Calculated properties

MoF₅ adsorbed on the Mo(110) surface precovered with 10.7 × 10^14 O atoms/cm², A = 1.12 nm² by rev-vdW-DF2 (remark: the layer rearranges into a higher form than its reference, and a lower one may exist; an adsorbed state may be short-lived; it may split as it lands; the layer has a lower arrangement that the search missed) -> net QTAIM charge on the adsorbate -0.69 e, ΔΦ (after minus before adsorption) 0.45 eV, ω_max of the adsorbate (harmonic) 692 1/cm
SiH₃(NiPr₂) on an isolated monolayer of WS₂, associative (non-dissociative) adsorption at 0.72 nm⁻² by r2SCAN+rVV10 -> net atoms-in-molecules (Bader) charge on the adsorbate -0.01 e, shift in the local vacuum level above the surface upon adsorption 0.25 eV
BH₃ adsorbed on the Ir(111) surface precovered with 7.8 × 10^14 Cl atoms/cm², A = 1.03 nm² by rev-vdW-DF2 (remark: the layer rearranges into a higher form than its reference, and a lower one may exist; the search may have missed a lower arrangement of the layer) -> net QTAIM charge on the adsorbate 0.23 e, ΔΦ (after minus before adsorption) -0.05 eV, ω_max of the adsorbate (harmonic) 2540 1/cm
BH₂/Rh(100) by rev-vdW-DF2 -> net QTAIM charge on the adsorbate 0.05 e, adsorption-induced work function shift Δφ for a surface area of 1.16 nm² per adsorbate 0.01 eV, ω_max of the adsorbate (harmonic) 1302 1/cm
NH₂ adsorbed on the Ru(0001) surface precovered with 6.9 × 10^14 Cl atoms/cm², A = 1.02 nm² by rev-vdW-DF2 -> net QTAIM charge on the adsorbate -0.25 e, ΔΦ (after minus before adsorption) -0.13 eV, ω_max of the adsorbate (harmonic) 3381 1/cm
HfCp(NMe2)3 adsorbed on hydroxylated β-Ga2O3(010), with 5.8 terminal OH and 5.8 bridging OH per nm², associative (non-dissociative) adsorption at 0.73 nm⁻² by r2SCAN+rVV10 (remark: at best metastable, as a reacted form is lower in r2SCAN+rVV10) -> net atoms-in-molecules (Bader) charge on the adsorbate 0.08 e, shift in the local vacuum level above the surface upon adsorption -0.58 eV
atomic Ir adsorbed on Si-terminated IrSi(011) (axes b < a < c) precovered with 5.1 F per nm², 1.57 nm² cell by rev-vdW-DF2 (remark: the surface itself rearranges) -> net QTAIM charge on the adsorbate -0.86 e, ΔΦ (after minus before adsorption) -0.14 eV, ω_max of the adsorbate (harmonic) 153 1/cm
CHNC adsorbed on Pt(111) by rev-vdW-DF2 -> net QTAIM charge on the adsorbate -0.18 e, adsorption-induced work function shift Δφ for a surface area of 1.29 nm² per adsorbate -0.20 eV, ω_max of the adsorbate (harmonic) 3018 1/cm
Ni(EtCp)2 adsorbed on Al/Ni-terminated NiAl(110) precovered with 7.3 CH3 per nm², A = 1.64 nm² by rev-vdW-DF2 -> net QTAIM charge on the adsorbate 0.13 e, ΔΦ (after minus before adsorption) -0.56 eV, ω_max of the adsorbate (harmonic) 3152 1/cm
Sn(NMe2)4 adsorbed on hydroxylated wurtzite ZnO(0001), with 5.6 bridging OH per nm², associative (non-dissociative) adsorption at 0.92 nm⁻² by r2SCAN+rVV10 (remark: the slab has an unscreened polarization field; a bond of the surface opens) -> net atoms-in-molecules (Bader) charge on the adsorbate 0.05 e, shift in the local vacuum level above the surface upon adsorption 0.73 eV
NH adsorbed on (110)-oriented, Al/Co-terminated CoAl after prior adsorption of 14.3 O atoms per nm², A = 0.91 nm² by rev-vdW-DF2 (remark: the surface itself rearranges; the layer rearranges into a lower form than its reference; an adsorbed state may be short-lived; the layer has a lower arrangement that the search missed; may include a further rebuilding of the surface; the layer is metastable) -> net QTAIM charge on the adsorbate -1.34 e, ΔΦ (after minus before adsorption) -0.02 eV, ω_max of the adsorbate (harmonic) 3390 1/cm
CH₃(ads) on NbSi₂(10-12) with Si termination and a precoverage of 15.6 Si/nm², A = 1.53 nm² by rev-vdW-DF2 (remark: the surface itself rearranges; the layer rearranges into a lower form than its reference; an adsorbed state may be short-lived; the layer has a lower arrangement that the search missed; the layer is metastable) -> net QTAIM charge on the adsorbate -0.63 e, ΔΦ (after minus before adsorption) -0.20 eV, ω_max of the adsorbate (harmonic) 3020 1/cm
Ni(dmap)2 adsorbed on Ni/Si-terminated NiSi(111) precovered with 5.2 Cl per nm², 1.54 nm² cell, dmap: 1-dimethylamino-2-propoxide by rev-vdW-DF2 (remark: the layer rearranges into a higher form than its reference, and a lower one may exist; the search may have missed a lower arrangement of the layer) -> net QTAIM charge on the adsorbate -1.34 e, ΔΦ (after minus before adsorption) -1.21 eV, ω_max of the adsorbate (harmonic) 3068 1/cm
Mo(N(CH3)2)4 adsorbed on Si-terminated tetragonal MoSi2(112) precovered with 4.8 I per nm², A = 1.65 nm² by rev-vdW-DF2 (remark: includes a transfer of charge that depends on the cell, and is probably overstated) -> net QTAIM charge on the adsorbate 0.65 e, ΔΦ (after minus before adsorption) -1.96 eV, ω_max of the adsorbate (harmonic) 3044 1/cm